Simulation summary

## Ti8Si5C (I-4)
PET-OMat-S (machine-learned potential) results
stiffness matrix element C44: 48.29 GPa
VRH Poisson's ratio: 0.268
longitudinal wave velocity of the polycrystalline aggregate: 7.343 km s⁻¹
transverse wave speed cT in a polycrystalline solid: 4.135 km s⁻¹
Debye temperature from elastic constants: 557.6 K

## Zr2S3Te (P3m1), +0.5% biaxial strain in the (0001) plane
TM results
density of states N(E) averaged over approximately EF ± 0.2 eV: 0.242 states/eV per atom